Calculated properties

Within transition-state theory on r2SCAN+rVV10, the reaction MoO2Cl2 → MoOCl2* + O* at a full inhibitor layer of hexafluoroacetylacetone (enol) (bound by Hhfac → C5HO2F6* + ½ H2; 2.6 per nm²) on clean (110) surface of molybdenum (10 Pa gas pressure, 1.54 nm² cell) (remark: not checked against measurements; from a constrained structure, not a true saddle; other bonds change too; the inhibitors move aside, over an unknown barrier; the rate leaves out the wait in a deeper state, so may be far too fast; the top may be a constrained point on the way into the layer; with estimated vibrations) is found to have a log10 of the prefactor of the reaction from the adsorbed state in s⁻¹ (400 °C) of 12.2 and a log10 of the rate constant of the reaction from the adsorbed state in s⁻¹ (400 °C) of 4.6. The reaction Zr(NMe2)4 → Zr(NMe2)3* + NMe2* (Zr(NMe2)4 = tetrakis(dimethylamido)zirconium) on bare W(110) (1.13 nm² cell, gas at 10 Pa) was studied in transition-state theory on r2SCAN+rVV10 (remark: this method missed its lab check on sticking probabilities; a higher saddle may lie on the way; crowded by its periodic images; with estimated vibrations), where its log10 of the prefactor of the reaction from the adsorbed state in s⁻¹ (250 °C) equals 13.6 and its log10 of the rate constant of the reaction from the adsorbed state in s⁻¹ (250 °C) equals 9.2. Within transition-state theory on r2SCAN+rVV10, the reaction [C5H9O2]* + Hf(NMe2)4 → NMe2* + [C5H9O2]Hf(NMe2)3* (Hf(NMe2)4 = tetrakis(dimethylamido)hafnium) at a full inhibitor layer of pivalic acid (bound by tBuCOOH → C5H9O2* + ½ H2; 3.4 per nm²) on clean (111) surface of copper (10 Pa gas pressure, 1.48 nm² cell) (remark: not checked against measurements; from a constrained structure, not a true saddle; with estimated vibrations) is found to have a log10 of the prefactor of the reaction from the adsorbed state in s⁻¹ (250 °C) of 9.9 and a log10 of the rate constant of the reaction from the adsorbed state in s⁻¹ (250 °C) of -8.8. Within transition-state theory on r2SCAN+rVV10, the reaction aniline → NHPh* + H* (by N-H scission, opening one of the surface's Si-N bonds) on β-Si3N4(0001) with 6.0 Si-H and 6.0 NH per nm² (1.50 nm² cell, gas at 10 Pa) (remark: this method missed its lab check on sticking probabilities; with estimated vibrations) is found to have a log10 of the prefactor of the reaction from the adsorbed state in s⁻¹ (250 °C) of 12.2 and a log10 of the rate constant of the reaction from the adsorbed state in s⁻¹ (250 °C) of -6.8. Within transition-state theory on r2SCAN+rVV10, the reaction [C2H3O2]* + Hf(NMe2)4 → NMe2* + [C2H3O2]Hf(NMe2)3 (Hf(NMe2)4 = tetrakis(dimethylamido)hafnium) at a full inhibitor layer of acetic acid (bound by AcOH + OH* → C2H3O2* + H2O; 3.4 per nm²), less one molecule per cell, on amorphous SiO₂ with 4.1 OH per 100 Å² of surface (10 Pa gas pressure, 1.45 nm² cell) (remark: not checked against measurements; an unconfirmed saddle; one patch of a glass that a learned potential made; the slab has a lower form; with estimated vibrations) is found to have a log10 of the prefactor of the reaction from the adsorbed state in s⁻¹ (250 °C) of 13.1 and a log10 of the rate constant of the reaction from the adsorbed state in s⁻¹ (250 °C) of 8.8. The reaction [C4H7O]* + Hf(NMe2)4 → NMe2* + [C4H7O]Hf(NMe2)3* (Hf(NMe2)4 = tetrakis(dimethylamido)hafnium) at a full inhibitor layer of butanal (bound by butanal → C4H7O* + ½ H2; 3.8 per nm²) on clean (0001) surface of ruthenium (10 Pa gas pressure, 1.57 nm² cell) was studied in transition-state theory on r2SCAN+rVV10 (remark: not checked against measurements; from a constrained structure, not a true saddle; with estimated vibrations), where its log10 of the prefactor of the reaction from the adsorbed state in s⁻¹ (250 °C) equals 8.6 and its log10 of the rate constant of the reaction from the adsorbed state in s⁻¹ (250 °C) equals -1.5. Within transition-state theory on r2SCAN+rVV10, the reaction O-H* + Hf(MeCp)2Me(OMe) → O-Hf(MeCp)2(OMe)* + CH4 (Hf(MeCp)2Me(OMe) = methoxo(methyl)bis(methylcyclopentadienyl)hafnium) at a full inhibitor layer of trimethoxy(propyl)silane (bound by Si(nPr)(OMe)3 + H* → SiC5H13O2* + CH4O; 2.5 per nm²) on amorphous HfO2 with 6.7 OH per nm² (1.19 nm² cell, gas at 10 Pa) (remark: not checked against measurements; from a constrained structure, not a true saddle; one patch of a glass that a learned potential made; with estimated vibrations) is found to have a log10 of the prefactor of the reaction from the adsorbed state in s⁻¹ (250 °C) of 10.1 and a log10 of the rate constant of the reaction from the adsorbed state in s⁻¹ (250 °C) of -34.4. The reaction O-H* + MoCl5 → O-MoCl4* + HCl at a full inhibitor layer of ethanol (bound by EtOH + OH* → C2H5O* + H2O; 5.6 per nm²), less one molecule per cell, on Cu2O(100) with 5.6 bridging OH per nm² (a model of copper's native oxide) (1.43 nm² cell, gas at 10 Pa) was studied in transition-state theory on r2SCAN+rVV10 (remark: not checked against measurements; an unconfirmed saddle; with estimated vibrations), where its log10 of the prefactor of the reaction from the adsorbed state in s⁻¹ (400 °C) equals 13.2 and its log10 of the rate constant of the reaction from the adsorbed state in s⁻¹ (400 °C) equals 6.3. Within transition-state theory on r2SCAN+rVV10, the reaction O-H* + MoCl5 → O-MoCl4* + HCl at a full inhibitor layer of butanethiol (bound by BuSH + OH* → C4H9S* + H2O; 3.1 per nm²) on amorphous Ta₂O₅ with 4.7 OH per 100 Å² of surface (10 Pa gas pressure, 1.27 nm² cell) (remark: not checked against measurements; from a constrained structure, not a true saddle; one patch of a glass that a learned potential made; the reference layer relaxed to a lower form; the slab has a lower form; with estimated vibrations) is found to have a log10 of the prefactor of the reaction from the adsorbed state in s⁻¹ (400 °C) of 13.0 and a log10 of the rate constant of the reaction from the adsorbed state in s⁻¹ (400 °C) of 6.4. Within transition-state theory on r2SCAN+rVV10, the reaction Si-H* + Mo(C6H6)2 → Si-Mo(C6H6)(C6H6·H)* on Si(100)-2×1:H, with a single H on every dimer atom (10 Pa gas pressure, 1.18 nm² cell) (remark: this method missed its lab check on sticking probabilities; a lower path may exist; with estimated vibrations) is found to have a log10 of the prefactor of the reaction from the adsorbed state in s⁻¹ (250 °C) of 13.3 and a log10 of the rate constant of the reaction from the adsorbed state in s⁻¹ (250 °C) of -7.2. The reaction CoCp2 → Co(C5H5)* + C5H5* (CoCp2 = bis(cyclopentadienyl)cobalt) at a full inhibitor layer of acetylacetone (enol) (bound by Hacac → C5H7O2* + ½ H2; 2.7 per nm²) on clean (0001) surface of cobalt (10 Pa gas pressure, 1.47 nm² cell) was studied in transition-state theory on r2SCAN+rVV10 (remark: not checked against measurements; a structure isn't fully relaxed; a surface atom is drawn up, over an unknown barrier; from a constrained structure, not a true saddle; the inhibitors move aside, over an unknown barrier; with estimated vibrations), where its log10 of the prefactor of the reaction from the adsorbed state in s⁻¹ (250 °C) equals 11.2 and its log10 of the rate constant of the reaction from the adsorbed state in s⁻¹ (250 °C) equals -33.3. The reaction MoF6 → MoF6* (between the inhibitors) at a full inhibitor layer of bis(dimethylamino)dimethylsilane (bound by SiMe2(NMe2)2 → SiC4H12N* + C2H6N*; 1.1 per nm²), less one molecule per cell, on bare TiN(100) (1.78 nm² cell, gas at 10 Pa) was studied in transition-state theory on r2SCAN+rVV10 (remark: not checked against measurements; a lower path may exist; from a constrained structure, not a true saddle; the top may be a constrained point on the way into the layer; with estimated vibrations), where its log10 of the prefactor of the reaction from the adsorbed state in s⁻¹ (400 °C) equals 14.6 and its log10 of the rate constant of the reaction from the adsorbed state in s⁻¹ (400 °C) equals -16.7. The reaction GeH4 → GeH3* + H* (with the H going to the surface's N or O, opening one of the surface's Si-N bonds) on amorphous Si2N2O with 1.7 NH2, 3.4 OH and 3.4 NH per nm² (1.18 nm² cell, gas at 10 Pa) was studied in transition-state theory on r2SCAN+rVV10 (remark: this method missed its lab check on sticking probabilities; an unconfirmed saddle; its edge-sharing tetrahedra may be unusually reactive; one patch of a glass that a learned potential made; the slab has a lower form; with estimated vibrations), where its log10 of the prefactor of the reaction from the adsorbed state in s⁻¹ (250 °C) equals 11.1 and its log10 of the rate constant of the reaction from the adsorbed state in s⁻¹ (250 °C) equals -5.5. Within transition-state theory on r2SCAN+rVV10, the reaction HfCl4 → HfCl3* + Cl* on hydroxylated m-ZrO₂(1̄11) slab carrying 4.5 bridging OH per nm² (10 Pa gas pressure, 1.33 nm² cell) (remark: this method missed its lab check on sticking probabilities; an unconfirmed saddle; includes a rearrangement of the surface; the saddle may be that of another motion; with estimated vibrations) is found to have a log10 of the prefactor of the reaction from the adsorbed state in s⁻¹ (250 °C) of 13.2 and a log10 of the rate constant of the reaction from the adsorbed state in s⁻¹ (250 °C) of -0.4. Within transition-state theory on r2SCAN+rVV10, the reaction Si-H* + SiMe3(NMe2) → Si-NMe2* + SiHMe3 (SiMe3(NMe2) = (dimethylamino)trimethylsilane) on H-terminated 4H-SiC(0001) (one H per surface Si atom) (10 Pa gas pressure, 0.98 nm² cell) (remark: this method missed its lab check on sticking probabilities; on the hexagonally stacked one of this polytype's two terraces; with estimated vibrations) is found to have a log10 of the prefactor of the reaction from the adsorbed state in s⁻¹ (250 °C) of 9.9 and a log10 of the rate constant of the reaction from the adsorbed state in s⁻¹ (250 °C) of -23.6. Within transition-state theory on r2SCAN+rVV10, the reaction N-H* + HfCp2Cl2 → N-Hf(C5H5)Cl2* + CpH (with that N pulled off the surface, so that the unit has no bond to the surface; HfCp2Cl2 = dichlorobis(cyclopentadienyl)hafnium) on AlN(0001) surface terminated by NH₂ on three quarters of the top Al and by NH₃ on the remaining quarter (10 Pa gas pressure, 1.00 nm² cell) (remark: this method missed its lab check on sticking probabilities; a higher saddle may lie on the way; a lower path may exist; the polar slab has an unscreened field; with estimated vibrations) is found to have a log10 of the prefactor of the reaction from the adsorbed state in s⁻¹ (250 °C) of 12.4 and a log10 of the rate constant of the reaction from the adsorbed state in s⁻¹ (250 °C) of -16.0.